Formula	Space group	Case	Theory	Remark	Result	measured
Zr4SnPN2	P-6m2	neutral Sn vacancy, 32-atom cell	r2SCAN+D3(BJ)	-	average DOS within approximately ±0.4 eV of the Fermi level 0.377 states/eV per atom	-
Ba2FeBiO6	Fm-3m	(110) surface, 8.7 Å film	r2SCAN+rVV10	not the ground state	net magnetic moment μ 0.37 μ_B/atom	-
o-hafnium(IV) oxide	Pca21	Pb_{Hf}, Pb doping level: 12.5%	DD-r2SCANH	-	calculated largest eigenvalue gap in the neighborhood of the Fermi level 4.544 eV; calculated HOMO-LUMO gap 4.544 eV	undoped HfO2 (monoclinic, P21/c): band gap 5.7 eV
Fe2Pt2Cu3Ni3	Pm	-	DFT (PBEsol)	-	volume per atom 12.1 Å³/atom	-
Sc2Co3Ga	R-3m	v_{Ga} (q = 0), 24 atoms/cell	DFT (PBEsol)	-	average DOS within approximately ±0.4 eV of the Fermi level 1.100 states/eV per atom; spin polarization around the Fermi energy -36.10 %; total magnetic moment per cell 5.879 μB; largest local magnetic moment (spin contribution) 0.833 μB	-
K3YB2O6	Pnnm	-	GLLB-SC	-	calculated largest eigenvalue gap in the neighborhood of the Fermi level 7.362 eV; calculated HOMO-LUMO gap 7.362 eV	-
dicalcium stannate	Pbam	(100) surface plane, slab thickness = 14.3 Å	DFT-LDA	-	calculated direct gap Eg,dir 1.808 eV	bulk Ca2SnO4 (Pbam): band gap 5.05 eV
MgIn8	I4/mmm	(001) surface plane, slab thickness = 7.3 Å	r2SCAN meta-GGA	-	E_surf 0.32 J/m^2	-
MgHfPtPd	F-43m	(110) surface, 4.6 Å film	DFT (PBEsol)	-	average DOS within approximately ±0.2 eV of the Fermi level 0.695 states/eV per atom	-
Mg3ScAlSiO8	Cm	-	DFT (PBEsol)	doubtful	reciprocal of the direction-averaged inverse hole effective mass 2.406 m_e	-
V2Pt3S3Se7	-	Va_{Se} (q = 0) (site 6 of 7) in a sheet, 30 atoms/cell	HSEsol	doubtful: this k-mesh is coarse for a metal	work function Φ 5.81 eV	-
Pd4Cu	I4/mmm	(110) surface plane, slab thickness = 7.7 Å	r2SCAN meta-GGA	-	calculated bandgap 0.00 eV	-
MoRu5	Amm2	-	DFT (PBEsol)	-	average DOS within approximately ±0.4 eV of the Fermi level 0.857 states/eV per atom	-
Ba3Sr	C2/m	(100) surface plane, slab thickness = 9.2 Å	r2SCAN meta-GGA	-	average nearest-neighbour interatomic distance 4.439 Å; geometric slab thickness excluding atomic radii 6.667 Å; closest atom–atom distance 4.372 Å	-
Cs2H2SSe	P1	-	HSE06 hybrid DFT	-	calculated largest eigenvalue gap in the neighborhood of the Fermi level 3.887 eV; calculated HOMO-LUMO gap 3.887 eV	-
Ca3Hf2TaN6	C2/m	Sn_{Hf}, site fraction 1/6	DFT-LDA	doubtful: it includes the strain energy of another functional's geometry	ΔE_sub 5.73 eV	-